{"compound": "HfPt4Se9Te", "space_group": "P3m1", "system": "neutral Pt vacancy (site 4 of 4), 45-atom cell", "method": "GFN1-xTB (tight binding)", "remark": "doubtful: it relaxed to a cell whose proportions differ from the given one's by over 8%", "electronic density of states near the Fermi level (within about 0.4 eV) [states/eV per atom]": 0.546}
{"compound": "Ag8Cu8PO11", "space_group": "#21", "method": "LDA", "electronic density of states near the Fermi level (within about 0.4 eV) [states/eV per atom]": 0.319}
{"compound": "Ga3BN2P2", "space_group": "#156", "system": "neutral V_B, calculated in a cell of 32 atoms", "method": "LDA", "electronic density of states near the Fermi level (within about 0.4 eV) [states/eV per atom]": 0.128}
{"compound": "Ca2Nb3O8", "space_group": "#12", "method": "GGA-PBEsol", "remark": "doubtful: a missing or small moment may come from starting with too little spin, or none", "electronic density of states near the Fermi level (within about 0.4 eV) [states/eV per atom]": 0.290}